{"compound": "BiSb5Te9", "space_group": "Cm", "system": "sheet, 2 layers", "method": "PBE+D3(BJ)", "energy of cleavage [J m-2]": 0.46}
{"compound": "NaLi₇HfO₆", "space_group": "No. 1", "method": "DFT (PBEsol)", "density [g/cc]": 4.056, "nearest-neighbor distance averaged over all atoms [Å]": 1.934, "a-axis length [Å]": 5.454, "b-axis length [Å]": 5.651, "c-axis lattice parameter [Å]": 5.996, "mean separation ⟨d⟩ between lithium and its 4 closest neighbors [Å]": 2.026}
{"compound": "MgZnSiO₄", "space_group": "No. 12", "method": "rigid-ion Morse (force field)", "G_H [GPa]": 49.52, "Young's modulus E in the Hill approximation [GPa]": 130.0, "highest Γ-point phonon frequency of the simulation cell [cm-1]": 889.6, "isotropic Poisson ratio (VRH)": 0.313, "longitudinal sound speed in the polycrystalline material [km s⁻¹]": 6.676, "transverse acoustic velocity v_T in polycrystalline form [km s⁻¹]": 3.485}
{"compound": "MgHf2O5", "space_group": "Cmcm", "system": "(010) surface, 10.4 Å film", "method": "DFT (PBE)", "nearest-neighbor distance averaged over all atoms [Å]": 1.985, "slab thickness d between the centres of the outermost atoms [Å]": 9.653, "minimum nearest-neighbour distance [Å]": 1.878}